Calculated properties

Compound	Space group	System	Theory	Remark	Result
tetragonal Li2K2SeTe	#99	neutral antisite Te on the Se sublattice (Te_Se), 48-atom supercell	r2SCAN	-	calculated largest gap near EF 3.048 eV; calculated occupied-unoccupied gap 3.048 eV
orthorhombic AlGaMnO4	#63	neutral vacancy on the Al sublattice (V_Al), 28-atom supercell	B1WC	not the ground state	calculated largest gap near EF 0.732 eV; total spin magnetic moment of the cell 17 μ_B; largest atomic spin magnetic moment 4.030 μ_B